MoSe2 (molybdenum(IV) selenide), sheet, bilayer, parallel stacking, Se over Mo
functional: DFT-LDA
adhesion energy between the two layers: 0.211 J m⁻²

Zn4Se2TeS (Pm), 1 + 1 superlattice
functional: SCAN
reciprocal of the direction-averaged inverse hole effective mass: 0.314 m0

SnSTe, sheet, bilayer, parallel stacking, Te over Sn
functional: DFT-LDA
DOS near E_F (about ±0.2 eV): 0.356 states/eV per atom

BP, sheet
functional: revTPSS
calculated direct gap E_g,dir: 0.990 eV

ScNb (P-3m1), 2 + 2 superlattice
functional: DFT (PBE)
DOS near E_F (about ±0.4 eV): 1.333 states/eV per atom

rhombohedral LiSbS3 (R3c, no. 161)
functional: DFT (PBEsol)
reciprocal of the direction-averaged inverse hole effective mass: 0.775 m0

hexagonal BaAsP (P6/mmm, no. 191), 1/1 superlattice
functional: PBE+SOC
DOS near E_F (about ±0.4 eV): 0.452 states/eV per atom

NiPtSe2, sheet
functional: PBE+D3(BJ)
remark: doubtful
work function: 5.03 eV

InS (indium(II) sulfide), sheet, two monolayers in the same orientation, sulfur above sulfur
functional: r2SCAN+rVV10
calculated E_g: 1.98 eV

orthorhombic Cu2Ni2RhCo (Pmm2, no. 25), 2/2 superlattice
functional: DFT (PBE)
calculated E_g: 0.00 eV

TaS2 (tantalum(IV) sulfide), sheet, two monolayers in the same orientation, sulfur above sulfur
functional: r2SCAN+D3(BJ)
unit cell dimension a: 3.368 Å
⟨d_NN⟩: 2.466 Å
thickness t measured between outermost atomic centres: 9.520 Å
distance between the centres of the two layers: 6.482 Å

Bi2Se3 (bismuth triselenide), sheet, 180°-twisted bilayer, Se-on-Bi stacking
functional: PBE+D3(BJ)
E_vac − E_VBM: 5.58 eV

MnBi2Te4, sheet, two layers, turned 180°, Te over Bi
functional: rSCAN
remark: doubtful
electron affinity: 4.11 eV

PtO2 (platinum(IV) oxide), sheet, 2L, θ = 180°, O aligned over a deeper O atom
functional: DFT (PBE)
electron affinity: 5.44 eV

orthorhombic ordered Ta0.5Nb0.5N (Pmm2, no. 25), 4/4 superlattice
functional: DFT (PBE)
ρ: 11.45 g/cm³
⟨d_NN⟩: 2.226 Å
unit cell dimension a: 2.913 Å
lattice parameter b: 2.914 Å
unit-cell parameter c: 20.63 Å
mean bond length at the Nb site for 6-fold coordination: 2.242 Å

monoclinic ordered YTa0.5Nb0.5O4 (P2, no. 3), 1/1 superlattice
functional: MACE-MPA-0 (machine-learned potential)
formation enthalpy: -3.35 eV/atom

WTe2, sheet, two layers, turned 180°, Te over W
functional: HSE06 hybrid DFT
E_vac − E_VBM: 4.96 eV

monoclinic ZnSiS3 (Cc, no. 9)
functional: DFT (PBEsol)
unit cell dimension a: 6.192 Å
lattice parameter b: 11.12 Å
unit-cell parameter c: 6.056 Å
ρ: 3.099 g/cm³
⟨d_NN⟩: 2.138 Å
β (conventional cell): 102.9 deg

WS2 (tungsten disulphide), sheet, bilayer, parallel stacking, S over W
functional: DFT-LDA
remark: doubtful
electron affinity: 4.17 eV

hexagonal HCdOCl (P63mc, no. 186)
functional: r2SCAN meta-GGA
remark: doubtful: it includes the strain energy of another functional's geometry
formation enthalpy: -1.27 eV/atom
experiment: formation enthalpy = -119 kcal/mol, or -1.29 eV/atom (298 K)

SnSeTe, sheet, bilayer, parallel stacking, Te over Sn
functional: PBE+D3(BJ)
unit cell dimension a: 3.926 Å
⟨d_NN⟩: 2.824 Å
thickness t measured between outermost atomic centres: 9.799 Å
distance between the centres of the two layers: 6.340 Å

KSnP (P63mc)
functional: LAK
remark: doubtful
CBM effective mass: 0.17 m0

monoclinic VAlS4 (P2/m, no. 10)
functional: DFT-LDA
remark: doubtful: it includes the strain energy of another functional's geometry
formation enthalpy: -0.92 eV/atom

CsSnClIBr (Pmmm), 2 + 2 superlattice
functional: AM05
CBM effective mass: 0.96 m0